crystal	symmetry	system	method	calculated band gap [eV]	experimental value
3R-molybdenum(IV) sulfide	-	-	non-SCC DFTB+LJ (tight binding)	1.79	-
hexagonal germanium carbide (GeC)	P-6m2, hexagonal	free-standing 2D crystal, number of layers: 1	DFT (LDA)	1.96	-
orthorhombic GeSc<sub>2</sub>SeTe<sub>3</sub>	Imm2, orthorhombic	-	HSE03	0.79	-
ZnSiN2	R3m	-	DFT (PBE)	0.58	-
tetragonal Al<sub>2</sub>BP<sub>3</sub>	I-4m2, tetragonal	(100) slab, thickness t = 7.2 Å	DFT (PBEsol)	0.16	-
monoclinic magnesium metasilicate (MgSiO<sub>3</sub>)	C2/m, monoclinic	-	LAK	5.45	MgSiO3 (enstatite, Pbca): band gap 8.8 eV (300 K, normal-incidence specular reflectance)
tetragonal stannous oxide	-	-	PBE+D3(BJ)	0.00	band gap 0.7 eV
rhombohedral KNaF<sub>2</sub>	R-3m, rhombohedral	-	HSE06@PBE	8.35	-
monoclinic Li<sub>3</sub>AlGa<sub>2</sub>O<sub>6</sub>	C2/m, monoclinic	-	DFT (PBEsol)	4.46	-
trigonal InGaP<sub>2</sub>	P3m1, trigonal	-	DFT (PBEsol)	0.42	Ga0.5In0.5P (alloy, F-43m): band gap 1.92 eV (298 K, totally disordered alloy, near 1:1 Ga:In)
VCrP2Se8	C2	-	hybrid DFT (HSE06)	1.04	-
monoclinic Y<sub>2</sub>Al<sub>3</sub>As<sub>2</sub>	C2/m, monoclinic	(001) slab, thickness t = 14.0 Å	DFT (PBEsol)	0.00	-